Computed values

HSE12 run on sodium carbide(0 1 0) [Immm, #71], d_slab = 10.8 Å finished: calculated VBM–CBM gap = 4.96 eV
HSE06 hybrid DFT run on Ni5Al(0 1 0) [Pmmn, #59], d_slab = 11.1 Å finished: calculated VBM–CBM gap = 0.00 eV
HSE06 hybrid DFT run on W6Ag [C2/m, #12] finished: calculated VBM–CBM gap = 0.00 eV
HSE06 hybrid DFT run on NiCuIn4 [P4/mmm, #123] finished: calculated VBM–CBM gap = 0.00 eV
MS1 run on Pb4STe3 [P4/mmm] finished: calculated VBM–CBM gap = 0.31 eV
HSE06+D3(BJ) run on SbSe2 [P-3m1, #164] finished: calculated VBM–CBM gap = 0.00 eV
vdW-DF2 run on Ca2ZrPbO6 [R3, #146] finished: calculated VBM–CBM gap = 1.81 eV
HSE06 hybrid DFT run on Mg2Zn4Se4STe [Cm, #8] finished: calculated VBM–CBM gap = 1.99 eV
r2SCAN+SOC run on V2MoPd [P4/mmm], (110) surface, 6.5 Å film finished: calculated VBM–CBM gap = 0.00 eV
r2SCAN meta-GGA run on In6GaAs2PSb4 [Cm, #8] finished: calculated VBM–CBM gap = 0.00 eV
HSE06 hybrid DFT run on MnFe8Pd3 [Pmmm, #47] finished: calculated VBM–CBM gap = 0.00 eV
r2SCAN+SOC run on Zr2Mo2C3 [R3m], (11-20) surface, 4.7 Å film finished: calculated VBM–CBM gap = 0.00 eV
HSEsol run on Zr3In [P63/mmc, #194] finished: calculated VBM–CBM gap = 0.00 eV
HISS run on Hf2Nb2CN3(1 1 0) [P2/m, #10], d_slab = 13.3 Å finished: calculated VBM–CBM gap = 0.00 eV
HSE06 hybrid DFT run on Cu2CdGeSeTe3(0 1 0) [Cm, #8], d_slab = 4.3 Å finished: calculated VBM–CBM gap = 1.94 eV
DFT (PBEsol) run on BaSbO2Cl [Cmcm], (100) surface, 8.7 Å film finished: calculated VBM–CBM gap = 1.72 eV